Simulation summary

Au$_3$Se$_4$Ta (P$\bar{4}$3m) by PET-MAD-S 1.6 (machine-learned potential) -> bulk modulus B$_0$ 44 GPa
RbN3 (R-3m) by PET-MAD-S 1.6 (machine-learned potential) -> bulk modulus B$_0$ 15 GPa [experiment: RbN3 (I4/mcm): bulk modulus = 24 GPa]
BeBiNa (P6$_3$/mmc) by PBEsol -> bulk modulus B$_0$ 32 GPa
SrLiBi (P-6m2) by HSE06 -> bulk modulus B$_0$ 30 GPa
Ce2TiAlO6 (R-3) by MACE-MPA-0 (machine-learned potential) (remark: doubtful: the cell is unstable against strain in DFT) -> bulk modulus B$_0$ 179 GPa
IrRhW$_2$ (P4/mmm) by HSE06 -> bulk modulus B$_0$ 353 GPa
GaIr$_3$ (I4/mcm) by PET-OMAD-S (machine-learned potential) -> bulk modulus B$_0$ 288 GPa
CdInAsS (R3m) by PBEsol -> bulk modulus B$_0$ 58 GPa
Ag$_2$CuRu (I$\bar{4}$m2) by PBEsol -> bulk modulus B$_0$ 154 GPa
HfNbPtS6 (P3m1) by rVV10 -> bulk modulus B$_0$ 45 GPa
In3Ga2P2Sb3 (C2) by PBEsol -> bulk modulus B$_0$ 55 GPa
Ni$_2$PdRu (P4/mmm) by HISS (remark: doubtful: a missing or small moment may come from starting with too little spin, or none) -> bulk modulus B$_0$ 237 GPa